compound & symmetry & case & method & remark & substitution energy E_sub [eV] \\
\hline
ZnBi2O4 & C2/m & Pb substituting for Bi, 1 in 8 & DFT-HSE06 & doubtful: it includes the strain energy of another functional's geometry & 1.79 \\
AlPdPt₂ & Fmmm & Sn_{Al}, sublattice concentration 1/8 & DFT-r2SCAN & - & 1.29 \\
CuMgO₂ & Cmme & Li_{Cu}, sublattice concentration 1/8 & vdW-DF-cx & doubtful: it includes the strain energy of another functional's geometry & -2.33 \\
Ba3Au3Ag2 & P21/m & In substituting for Ag, 1 in 8 & DFT-PBEsol & - & -0.15 \\
CdHg₂STe₂ & Cm & Mg_{Cd}, sublattice concentration 1/6 & WC & doubtful: it includes the strain energy of another functional's geometry & -1.31 \\
Mg2Si2P3As & C2 & Sb substituting for As, 1 in 8 & PET-OMAD-S (machine-learned potential) & - & 0.74 \\
AlGa₂InSb₄ & P4̄2m & Sn_{Ga}, sublattice concentration 1/8 & DFT-PBEsol & doubtful & 0.76 \\
HgMgSe₂ & Pmn2₁ & Cl_{Se} (next to 1 Hg and 3 Mg), sublattice concentration 1/16 & SCAN+rVV10 & doubtful: it includes the strain energy of another functional's geometry & -0.20 \\